We ran r2SCAN on the (-111) twin boundary in monoclinic HfO2 with Zr substituted on a Hf site (substitution for Hf, distance to boundary plane 0.6 Å, q = 0, one solute atom every 1.32 nm²) (remark: not checked against measurements) and found that its bulk-to-segregation-site energy difference for the solute, substitutional in bulk HfO2 as reference (negative = exothermic segregation) is -0.05 eV.